Calculated properties

compound, system, theory, remark, result
(0001) surface of β-Si3N4 with 6.0 OH and 6.0 NH groups per square nanometre, "reaction O-H* + Mo(PhEt)2 → O-Mo(PhEt)(PhEt·H)* (Mo(PhEt)2 = bis(ethylbenzene)molybdenum), supercell area of 1.50 nm²", ωB97M-V//r2SCAN+rVV10, not checked against measurements; the slab has a lower form, reaction energy (from the separated reactants to the adsorbed products) -0.42 eV
non-crystalline HfO2 with 6.7 surface OH groups per square nanometer, "reaction O-H* + Hf(NMe2)4 → O-Hf(NMe2)3* + HNMe2 (Hf(NMe2)4 = tetrakis(dimethylamido)hafnium) at a full inhibitor layer of (3-aminopropyl)triethoxysilane (bound by APTES + H* → SiC7H18NO2* + C2H6O; 1.7 per nm²), less one molecule per cell,, at a gas pressure of 10 Pa, in a 1.19 nm² simulation cell", transition-state theory on ωB97M-V//r2SCAN+rVV10, not checked against measurements; one patch of a glass that a learned potential made; the reference layer relaxed to a lower form; with estimated vibrations, "log10 of the net rate per site in s⁻¹, ignoring competing reactions (150 °C) 4.1; log10 of the net rate per site in s⁻¹, ignoring competing reactions (250 °C) 4.1; log10 of the net rate per site in s⁻¹, ignoring competing reactions (350 °C) 3.8"
amorphous SiO2 with 4.1 OH per nm², "reaction O-H* + HfCl4 → O-HfCl3* + HCl at a full inhibitor layer of phenol (bound by phenol + OH* → C6H5O* + H2O; 4.1 per nm²), less one molecule per cell,, 1.45 nm² cell, gas at 10 Pa", transition-state theory on HSE06-D3(BJ)//r2SCAN+rVV10, not checked against measurements; one patch of a glass that a learned potential made; the slab has a lower form; with estimated vibrations, "log10 of the net rate per site in s⁻¹, ignoring competing reactions (150 °C) -9.8; log10 of the net rate per site in s⁻¹, ignoring competing reactions (250 °C) -8.2; log10 of the net rate per site in s⁻¹, ignoring competing reactions (350 °C) -7.0"
bare TiN(100), "reaction [C2H5S2]* + Ru(EtCp)2 → EtCp* + [C2H5S2]Ru(EtCp)* (Ru(EtCp)2 = bis(ethylcyclopentadienyl)ruthenium) at a full inhibitor layer of 1,2-ethanedithiol (bound by ethanedithiol → C2H5S2* + ½ H2; 3.4 per nm²), less one molecule per cell,, 1.78 nm² cell, gas at 10 Pa", transition-state theory on r2SCAN+rVV10, "not checked against measurements; an unconfirmed saddle; other bonds change too; the product can fall back, so it assumes a further step that takes 1 s; the reference layer relaxed to a lower form; with estimated vibrations", "log10 of the net rate per site in s⁻¹, ignoring competing reactions (150 °C) -14.3; log10 of the net rate per site in s⁻¹, ignoring competing reactions (250 °C) -14.2; log10 of the net rate per site in s⁻¹, ignoring competing reactions (350 °C) -14.1"
Si(100)-(2×1) with one Si–OH and one Si–H per dimer and all Si–OH sites along the same edge of the row, "reaction O-H* + Ru(tmm)(CO)3 → O-Ru(CO)3(tmm·H)* (Ru(tmm)(CO)3 = tricarbonyl(trimethylenemethane)ruthenium), supercell area of 1.18 nm²", r2SCAN+rVV10, this method missed its lab check on barriers, activation barrier (from the adsorbed state) 1.03 eV; transition-state energy (relative to the separated reactants) 0.46 eV
clean (0001) surface of ruthenium, "reaction C6H15O3Si* → C6H14O3Si + H* at a full inhibitor layer of trimethoxy(propyl)silane (bound by Si(nPr)(OMe)3 → SiC6H15O3* + ½ H2; 1.9 per nm²), supercell area of 1.57 nm²", r2SCAN+rVV10, this method missed its lab check on layers' densities and losses, activation barrier 0.68 eV; reaction energy (to the adsorbed products) -0.10 eV; reaction energy (to the separated products) 2.07 eV; desorption energy of the gaseous product 2.17 eV
bare W(110), "reaction Mo(cht)(CO)3 → Mo(cht)(CO)2* + CO* (Mo(cht)(CO)3 = tricarbonyl(cycloheptatriene)molybdenum) at a full inhibitor layer of butanal (bound by butanal → C4H7O* + ½ H2; 4.0 per nm²), 1.48 nm² cell", r2SCAN+rVV10, "not checked against measurements; from a constrained structure, not a true saddle; the inhibitors move aside, over an unknown barrier", "transition-state energy (relative to the separated reactants) 1.14 eV; activation barrier (from the adsorbed state) 1.71 eV; shift of the transition-state energy by the inhibitor (inhibited less uninhibited surface, each at its best site) 7.21 eV"
bare Cu(111), "reaction HfCp(NMe2)3 → Hf(C5H5)(NMe2)2* + NMe2* (HfCp(NMe2)3 = (cyclopentadienyl)tris(dimethylamido)hafnium) at a full inhibitor layer of butyltrihydroxysilane (bound by Si(nBu)(OH)3 → SiC4H11O3* + ½ H2; 5.4 per nm²), 1.48 nm² cell, gas at 10 Pa", transition-state theory on optB88-vdW//r2SCAN+rVV10, "not checked against measurements; a surface atom is drawn up, over an unknown barrier; from a constrained structure, not a true saddle; its electronic state is in doubt; the reference layer relaxed to a lower form; with estimated vibrations", Arrhenius activation energy of the reaction from the adsorbed state (250 °C) 3.29 eV; log10 of the rate constant of the reaction from the adsorbed state in s⁻¹ (250 °C) -21.9; log10 of the reaction probability per collision (250 °C) -34.9
"bare cubic TaN(100), distorted versus methylated amorphous SiO2 (a model of SiOCH), with 2.8 Si-CH3 and 1.4 OH per nm²", "initial uptake of bis(ethylcyclopentadienyl)ruthenium with no inhibitor, precursor pressure at the surface 10 Pa", transition-state theory on rev-vdW-DF2//r2SCAN+rVV10 (no better than guessing on published processes), "this method missed its lab check on sticking probabilities; first steps on ideal surfaces, not a film's selectivity; one patch of a glass that a learned potential made; the slab may have a lower form; this approach missed its lab check on selectivity; uptake on SiOCH may be too high; uptake on TaN(100) may be too high", log10 of the uptake rate on TaN(100) over that on SiOCH (250 °C) 11.8; log10 of the uptake rate on TaN(100) over that on SiOCH (350 °C) 9.2
a-Al2O3 at 7.2 OH nm⁻² with surface-bound O-Ru(EtCp)* from the Ru(EtCp)(pyrrolyl) + O-H* ligand-exchange step with pyrrole elimination, "H2 adsorbed, supercell area of 1.11 nm²", rev-vdW-DF2//r2SCAN+rVV10, not checked against measurements; one patch of a glass that a learned potential made; the precursor's own reaction is doubtful; the reference surface relaxed to a lower form; the slab has a lower form, molecular adsorption energy (negative if bound) -0.19 eV
bare Mo(110), "reaction MoF6 → MoF4* + F* + F* at a full inhibitor layer of bis(dimethylamino)dimethylsilane (bound by SiMe2(NMe2)2 → SiC6H17N2* + ½ H2; 2.0 per nm²), 1.54 nm² cell, gas at 10 Pa", transition-state theory on optB88-vdW//r2SCAN+rVV10, "not checked against measurements; an upper limit; the adsorbed precursor is ionized, so this holds only at about one per cell; the inhibitors move aside, over an unknown barrier; with estimated vibrations", "log10 of the net rate per site in s⁻¹, ignoring competing reactions (250 °C) 4.2; log10 of the net rate per site in s⁻¹, ignoring competing reactions (400 °C) 4.1; log10 of the net rate per site in s⁻¹, ignoring competing reactions (550 °C) 4.1"
bare Pt(111), "bis(acetylacetonato)dioxomolybdenum adsorbed, 1.67 nm² cell, gas at 10 Pa", transition-state theory on optB88-vdW//r2SCAN+rVV10, not checked against measurements; its electronic state is in doubt, "log10 of the equilibrium fractional coverage by the intact molecule, ignoring reactions (250 °C) -2.8"
wurtzite CoO(0001) with 5.7 bridging OH per nm² (a model of native cobalt oxide), "HfI4 adsorbed, supercell area of 1.40 nm²", r2SCAN+rVV10, not checked against measurements; includes a rearrangement of the surface, molecular adsorption energy (negative if bound) -4.08 eV
"hydroxylated monoclinic ZrO2(-111), with 4.5 bridging OH per nm², carrying the product of Ru(chd)(CO)3 → Ru(chd)(CO)2* + CO", "reaction Ru(chd)(CO)2* + H2 → RuH(CO)2(chd·H)*, supercell area of 1.33 nm²", optB88-vdW//r2SCAN+rVV10, not checked against measurements; other bonds change too; the adsorbed and transition states count from slightly different forms of the surface; the reference surface relaxed to a lower form; the saddle may be that of another motion, activation barrier (from the adsorbed state) 0.90 eV
"Mo native oxide, modeled as a-MoO3 with 4.1 OH/nm²", "reaction Ru(EtCp)2 → C14H17Ru* + H* (by C-H scission, and then H2O leaves to the gas; Ru(EtCp)2 = bis(ethylcyclopentadienyl)ruthenium) at a full inhibitor layer of (dimethylamino)trimethylsilane (bound by SiMe3(NMe2) + H* → SiC3H9* + C2H7N; 2.7 per nm²), at a gas pressure of 10 Pa, in a 1.46 nm² simulation cell", transition-state theory on r2SCAN+rVV10, not checked against measurements; one patch of a glass that a learned potential made; with estimated vibrations, Arrhenius activation energy of desorption of the gaseous product (250 °C) 0.92 eV; log10 of the prefactor of desorption of the gaseous product in s⁻¹ (250 °C) 12.7; log10 of the rate constant of desorption of the gaseous product in s⁻¹ (250 °C) 3.8
uncovered cubic TaN(100) in a distorted form, "reaction Ru(EtCp)(dmpd) → Ru(EtCp)* + dmpd* (Ru(EtCp)(dmpd) = (2,4-dimethylpentadienyl)(ethylcyclopentadienyl)ruthenium), at a gas pressure of 10 Pa, in a 1.54 nm² simulation cell", transition-state theory on optB88-vdW//r2SCAN+rVV10, r2SCAN+rVV10 missed its lab check on sticking probabilities; a higher saddle may lie on the way; a structure isn't fully relaxed; an unconfirmed saddle; crowded by its periodic images; its electronic state is in doubt; the adsorbed molecule has a nearly broken bond; the ideal slab's distortion is peculiar to this cell; with estimated vibrations, log10 of the rate constant of the reaction from the adsorbed state in s⁻¹ (250 °C) -4.2